First-principles data

magnetite (Fe3O4) (Fd-3m) by WC -> electronic DOS in a window of about ±0.4 eV centered on the Fermi energy 0.488 states/eV per atom, spin polarization P close to the Fermi level -65.61 %, largest atomic spin magnetic moment 3.368 μB [experiment: ordered moment 4 μB (powder, for Fe, 298 K, A (tetrahedral) site, room temperature uncertain)]
CdZn5S6 (Amm2) by SevenNet-0+D3(BJ) (machine-learned potential) -> mean atomic volume 21.8 Å3/atom